* clean Ru(0001) vs. AlN(0001) with 75% of the surface Al atoms terminated by NH2 and 25% by NH3, initial uptake of tricarbonyl(trimethylenemethane)ruthenium after the inhibitor butanal (100 Pa; a layer with a one-molecule gap in each cell wherever it stays), under 10 Pa of precursor: transition-state theory on r²SCAN+rVV10 (no better than guessing on published processes) (remark: this method missed its lab check on sticking probabilities; first steps on ideal surfaces, not a film's selectivity; this approach missed its lab check on selectivity; uptake on AlN is rough; uptake on Ru(0001) is rough) log10 of the uptake selectivity for Ru(0001) over AlN (ratio of rates) at 150 °C 19.5, log10 of the uptake selectivity for Ru(0001) over AlN (ratio of rates) at 250 °C 16.0, log10 of the uptake selectivity for Ru(0001) over AlN (ratio of rates) at 350 °C 13.5